Computed values

[GGA-PBEsol] o-Hf₀.₅Zr₀.₅O₂ (Pca2₁, polar), (101) layer under equibiaxial strain of +3%, one Hf₁₆Zr₁₆O₆₄ special quasi-random cell, domain-wall-free polarization reversal through the tetragonal phase (remark: not checked against measurements; the tetragonal structure is distorted): spontaneous polarization (half the charge switched along c) = 43.7 μC/cm²
[r²SCAN] wurtzite Al₀.₇₅Sc₀.₂₅N:O with 6.25% anion-site substitution and 2.08% of cation sites vacant for charge compensation, uniform switching path through layered-hexagonal, (0001) film, ε_biax = -3%, one quasirandom Al₃₅Sc₁₂N₄₅O₃ cell: spontaneous polarization (half the charge switched along c) = 128.8 μC/cm²
[DFT-LDA] gadolinium-doped wurtzite GaN (33.3% of cation sites), uniform switching path through layered-hexagonal, (0001) film, ε_biax = +1%, one quasirandom Ga₃₂Gd₁₆N₄₈ cell: spontaneous polarization (half the charge switched along c) = 104.1 μC/cm²